DFT results

formula & functional & remark & ΔE_sub of Ge relative to the most stable Ge state there [eV] & energy of the Ge–vacancy pair on the Rh lattice sites above the Ge ground-state configuration there [eV] \\
\hline
diffusive transport of germanium in the bulk of rhodium & RPBE & the same calculation in r2SCAN missed its lab check & 0.00 & 1.49 \\